Computed values

GGA-PBEsol run on silicon occupying ruthenium sites at a Σ7 (321)/[-111] symmetrical tilt boundary in RuAl with the CsCl structure, GB solute coverage = 1.0 atoms nm⁻² (remark: not checked against measurements) finished: minimum E_seg with respect to an equivalent bulk RuAl site (negative if bound) = -1.05 eV